{"compound": "RbNaCdCl4", "space_group": "P21/m", "method": "r2SCAN+rVV10", "distance to the next valence band [eV]": 0.00}
{"compound": "TiZn2", "space_group": "Fd-3m, cubic", "method": "r²SCAN", "colour CIELAB (L*)": 79, "colour CIELAB (a*)": 1, "colour CIELAB (b*)": 7, "colour CIELAB (C*)": 7}
{"compound": "La6InSi2", "space_group": "Immm, orthorhombic", "method": "r²SCAN", "elastic constant (C11) [GPa]": 68.2, "elastic constant (C12) [GPa]": 22.7, "elastic constant (C13) [GPa]": 32.1, "elastic constant (C22) [GPa]": 72.2, "elastic constant (C23) [GPa]": 30.0, "elastic constant (C33) [GPa]": 64.4}
{"compound": "Sr3Pa2ZrN6", "space_group": "C2/m, monoclinic", "method": "r²SCAN", "resistivity times mean free path along worst axis [×10⁻¹⁶ Ω m²]": 28.2}
{"compound": "TiMnGa2", "space_group": "P4/mmm, tetragonal", "method": "r²SCAN", "site moments (Ti) [μB]": -0.06, "site moments (Mn) [μB]": 3.48, "site moments (Ga) [μB]": -0.06}
{"compound": "K5SnSb3", "space_group": "P21/c, monoclinic", "method": "r2SCAN+rVV10", "mean electron effective mass [m_e]": 1.50}
{"compound": "La2CoPd3As4", "space_group": "P-4m2, tetragonal", "method": "r²SCAN", "mean Bader basin volume (La) [Å³]": 21.6, "mean Bader basin volume (Co) [Å³]": 14.5, "mean Bader basin volume (Pd) [Å³]": 18.7, "mean Bader basin volume (As) [Å³]": 19.8}
{"compound": "RbEuTe2O8", "space_group": "C2/c, monoclinic", "method": "r²SCAN", "other spins edge below the valence band top [eV]": 0.30, "other spins edge above the conduction band bottom [eV]": 2.09}